| compound | symmetry | functional | heat of formation [eV per atom] |
|---|---|---|---|
| CsTlZn2Sb2 | No. 164 | MACE-MPA-0 (machine-learned potential) | -0.2 |
| Zr4SnC2Se | P-6m2 | r²SCAN+rVV10 | -1.2 |